DFT results

formula; space group; case; functional; remark; result; experiment
Zr2MoO6; C2/m; -; r²SCAN; -; net magnetic moment μ 0.00 μ_B/atom; -
V5Se8; No. 12; -; r2SCAN+rVV10; -; net magnetic moment μ 0.69 μ_B/atom; -
Bi2O2S; No. 139; -; r2SCAN+rVV10; -; ΔE_f -1.11 eV/atom; -
zincblende ZnSe; -; -; HSE06; -; "computed smallest direct gap 2.42 eV; computed band gap in the presence of spin-orbit coupling 2.27 eV"; band gap = 2.7 eV (bulk), band gap = 2.67 eV (cubic, 300 K)
ZrRhSb; F-43m; (210) surface; r2SCAN+rVV10; may be polar; surface energy γ 2.11 J/m^2; -
AgIn2SbTe2 (001) surface; No. 119; -; r2SCAN+rVV10; -; ionisation energy 5.06 eV; -
Ra3In2O5F2; No. 139; -; AFQMC on the volume (with the RPA's size correction); -; "B_0 (AFQMC) 84.4 GPa; equilibrium volume V_0 from auxiliary-field QMC 17.30 Å³ per atom; ΔV/V (AFQMC − DFT) -1.1 %"; -
Mn6ZnGeN2; No. 123; -; r²SCAN; -; mean atomic volume 12.6 Å³ per atom; -
Mg2Si5N8; No. 31; -; r²SCAN; -; mean atomic volume 10.4 Å³ per atom; -
BaSn2Cl6; No. 12; -; r2SCAN+rVV10; -; mean atomic volume 29.8 Å³ per atom; -
Mg2BiN (10-14) surface; No. 166; -; r2SCAN+rVV10; -; surface energy γ 0.85 J/m^2; -
Ag2HgSnSe2S2; No. 7; -; G0W0 from r2SCAN (with r2SCAN's spin-orbit coupling added); -; "computed G0W0+SOC direct band gap 0.57 eV; computed offset of the smallest direct gap above the band gap in G0W0 with SOC 0.00 eV"; -
FeNi7; No. 225; -; r²SCAN; -; computed VBM–CBM gap 0.00 eV; -
K2LiAlH6; R-3m; -; r²SCAN; -; "D_calc 1.62 g/cm^3; formation energy ΔE_cp relative to the most competing phases -21 meV/atom; atomization energy per atom 2.46 eV/atom"; density = 1.571 g/cm³
V3(PO4)4; No. 14; -; r2SCAN+U; -; ΔE_f -2.45 eV/atom; -
Y3AlN; No. 221; -; r²SCAN; -; mean atomic volume 21.7 Å³ per atom; -
WSeS; No. 164; -; vdW-DF3-opt2; -; net magnetic moment μ 0.00 μ_B/atom; -
Na3Mg2SbS6; No. 12; compare: mixture; BEEF-vdW; -; "formation energy calculated with the BEEF-vdW functional -1.047 eV/atom; formation energy uncertainty from the BEEF-vdW ensemble 0.146 eV/atom; uncertainty in the energy above the competing-phase mixture 18 meV/atom; fraction of the ensemble in which it is lower in energy than the mixture of competing phases 66 %"; -
CoPt3O6; No. 65; -; HSE06; the magnetic order is undecided; net magnetic moment μ 0.00 μ_B/atom; -
perovskite KMgF3; -; -; r²SCAN; -; bulk modulus B 78 GPa; bulk modulus = 75 GPa (cubic perovskite, adiabatic)
Rh4InAs3 (101) surface; No. 44; -; r²SCAN; -; surface energy γ 1.05 J/m^2; -
Zr5ZnPb3 (11-20) surface; No. 193; -; r²SCAN; -; surface energy γ 1.49 J/m^2; -
Nd2MgZnAs2O2 (101) surface; No. 115; -; r2SCAN+rVV10; -; surface energy γ 1.14 J/m^2; -
Cd2Sb2O7; No. 12; -; HSE06; -; "computed smallest direct gap 3.35 eV; D_calc 5.57 g/cm^3; formation energy ΔE_cp relative to the most competing phases 140 meV/atom"; -
Mn3FeGe2; No. 72; -; PBEsol+DMFT at 600 K with a fixed double counting, paramagnetic; -; "charge gap of the paramagnetic DMFT solution 0.0 eV; largest unscreened (instantaneous) local moment along one axis within DMFT 3.54 μ_B; largest screened local moment along one axis from paramagnetic DMFT 3.34 μ_B"; -
Zr3Tc2Zn; No. 164; -; r²SCAN; -; net magnetic moment μ 0.00 μ_B/atom; -
Co2P5O16; No. 13; -; r2SCAN+U; -; bulk modulus B 51 GPa; -
HfSi2O6; No. 15; -; r²SCAN; -; mean atomic volume 12.7 Å³ per atom; -
CaTeO4; No. 60; -; r²SCAN; -; "elastic shear modulus 44 GPa; elastic modulus 115 GPa"; -
Ba3Ge4P6; P21/m; -; r²SCAN; -; r2SCAN high-frequency relative permittivity 9.40; -
La3SnSi; Cmmm; (131) surface; r²SCAN; -; surface energy γ 0.85 J/m^2; -
Fe2MnAl; No. 139; -; r²SCAN; -; magnetisation μ_0M computed with the r²SCAN functional 0.00 T; -